Computed values

## the aqueous cleavage of the Ge-O bond of Ge(SiH3)3-OH (a cluster model of SiGe) by H2O2 (keeping its O-O bond), 3 further explicit waters, etchant at 1 mol/L, direct path with no adduct
ωB97M-V/SMD//B3LYP-D4 results
remark: this method missed its lab check; the change with temperature is unreliable
activation free energy at 80 °C (largest rise from the reactants or any earlier minimum): 112.7 kJ/mol
log10 of the per-bond transition state theory rate in s⁻¹ at 80 °C in 1 M etchant: -3.8